Simulation summary

PBEsol run on AgAlS2 (P3m1, trigonal), Sn_S (4-fold site), 1/18 substitution (remark: doubtful) finished: total spin magnetic moment of the cell = 0.215 Bohr magnetons, maximum spin magnetic moment on a single atom = 0.043 Bohr magnetons
LDA+U run on Zn2VO4 (Imma, orthorhombic), Au_Zn (4-fold site), 1/8 substitution finished: total spin magnetic moment of the cell = 3 Bohr magnetons, maximum spin magnetic moment on a single atom = 0.866 Bohr magnetons
PBEsol run on Na2CdSnBr6 (R3), neutral Br vacancy (site 2 of 2), 30-atom cell (remark: doubtful) finished: total spin magnetic moment of the cell = 0.094 Bohr magnetons, maximum spin magnetic moment on a single atom = 0.024 Bohr magnetons
PBEsol run on InGaZnO4 (R3m), V substituting for In, 1 in 4 finished: total spin magnetic moment of the cell = 1.906 Bohr magnetons, maximum spin magnetic moment on a single atom = 1.534 Bohr magnetons
r2SCAN+D3(BJ) run on GaAl6N3P4 (R3m, rhombohedral), neutral V_Al (site 5 of 6), simulation box of 42 atoms (remark: doubtful) finished: total spin magnetic moment of the cell = 0.336 Bohr magnetons, maximum spin magnetic moment on a single atom = 0.056 Bohr magnetons
WC run on Hf2N2O (I4/mmm, tetragonal), As_O, 1/5 substitution finished: total spin magnetic moment of the cell = 1 Bohr magnetons, maximum spin magnetic moment on a single atom = 0.655 Bohr magnetons
r2SCAN+rVV10 run on tetragonal PbTiO3 (P4mm), As substituting for Ti, 1 in 8 finished: total spin magnetic moment of the cell = 1 Bohr magnetons, maximum spin magnetic moment on a single atom = 0.169 Bohr magnetons
optB86b-vdW run on BaNiO3 (P6_3mc, hexagonal), Zr_Ba, 1/6 substitution finished: total spin magnetic moment of the cell = 1.999 Bohr magnetons, maximum spin magnetic moment on a single atom = 0.455 Bohr magnetons
PBEsol run on Li4Sr3Ge2N6 (C2/m), neutral N vacancy (4-fold site), 45-atom cell finished: total spin magnetic moment of the cell = 1 Bohr magnetons
HLE16 run on BaAl2Ti2O8 (P-3), Zn substituting for Al, 1 in 4 finished: total spin magnetic moment of the cell = 1.002 Bohr magnetons, maximum spin magnetic moment on a single atom = 0.235 Bohr magnetons
HSE06 run on NaCd2InS4 (I-42m, tetragonal), neutral Na_In, simulation box of 32 atoms (remark: doubtful) finished: total spin magnetic moment of the cell = 0.250 Bohr magnetons, maximum spin magnetic moment on a single atom = 0.077 Bohr magnetons
r2SCAN+rVV10 run on MgZrGe2O7 (C2, monoclinic), neutral O_i, simulation box of 33 atoms finished: total spin magnetic moment of the cell = 2 Bohr magnetons, maximum spin magnetic moment on a single atom = 1.309 Bohr magnetons
r2SCAN+D3(BJ) run on K2PdO2 (Cmc2_1, orthorhombic), neutral Li_i, simulation box of 30 atoms finished: total spin magnetic moment of the cell = 1 Bohr magnetons, maximum spin magnetic moment on a single atom = 0.669 Bohr magnetons
PBEsol run on β-Y2Si2O7 (C2/m), Sr substituting for Y, 1 in 6 finished: total spin magnetic moment of the cell = 0.986 Bohr magnetons, maximum spin magnetic moment on a single atom = 0.151 Bohr magnetons
LDA run on LiYPo2 (R-3m, rhombohedral), neutral V_Y, simulation box of 28 atoms (remark: doubtful: the moment doesn't fit the electron count, so bands are partly filled on this k-mesh) finished: total spin magnetic moment of the cell = 0.655 Bohr magnetons, maximum spin magnetic moment on a single atom = 0.043 Bohr magnetons
LDA run on In7As3Sb4 (Cm, monoclinic), neutral V_In (site 6 of 7), simulation box of 42 atoms (remark: doubtful) finished: total spin magnetic moment of the cell = 0.000 Bohr magnetons, maximum spin magnetic moment on a single atom = 0.000 Bohr magnetons
LDA run on Mo2STe3 (P-6m2, hexagonal), neutral S_Mo (site 2 of 3), simulation box of 36 atoms (remark: doubtful) finished: total spin magnetic moment of the cell = 0.000 Bohr magnetons
PBEsol run on scheelite-type SrMoO4, Sb_Mo, 1/4 substitution (remark: doubtful: it relaxed to a cell whose proportions differ from the given one's by over 8%) finished: total spin magnetic moment of the cell = 1 Bohr magnetons, maximum spin magnetic moment on a single atom = 0.131 Bohr magnetons
LDA run on Cd2Zn2SSe3 (Amm2), Bi substituting for Se (site 2 of 2), 1 in 12 (remark: doubtful: the moment doesn't fit the electron count, so bands are partly filled on this k-mesh) finished: total spin magnetic moment of the cell = 0.740 Bohr magnetons, maximum spin magnetic moment on a single atom = 0.368 Bohr magnetons
PBEsol run on CrPd14Ag (P4/mmm), Ni substituting for Pd (site 1 of 5), 1 in 28 (remark: doubtful) finished: total spin magnetic moment of the cell = 6.053 Bohr magnetons
PBEsol run on Y4Sb3Bi (Pm-3m), neutral Y vacancy (next to 6 Sb), 32-atom cell (remark: doubtful) finished: total spin magnetic moment of the cell = 0.271 Bohr magnetons, maximum spin magnetic moment on a single atom = 0.020 Bohr magnetons
HLE17 run on TlHgInCl6 (P312, trigonal), neutral H_i, simulation box of 27 atoms finished: total spin magnetic moment of the cell = 1 Bohr magnetons, maximum spin magnetic moment on a single atom = 0.467 Bohr magnetons
MS-B86bl run on Ba2WO5 (Pnma, orthorhombic), Cu_W, 1/4 substitution finished: total spin magnetic moment of the cell = 1 Bohr magnetons, maximum spin magnetic moment on a single atom = 0.578 Bohr magnetons
r2SCAN+D3(BJ) run on Y2Sc4AlN7 (R-3m, rhombohedral), neutral V_Y, simulation box of 42 atoms (remark: doubtful) finished: total spin magnetic moment of the cell = 0.000 Bohr magnetons, maximum spin magnetic moment on a single atom = 0.000 Bohr magnetons